First-principles data

tetragonal (P42/nmc) Hf0.25Zr0.75O2 with Ba on 6.25% of the cation sites and compensating vacancies on 3.12% of the O sites, stress-free, one quasi-random Zr23Hf7Ba2O62 cell / HSE06 on r2SCAN+rVV10 geometries (remark: not checked against measurements; the tetragonal cell is distorted, and is tetragonal only on average) / calculated band gap (counting any defect levels): 5.59 eV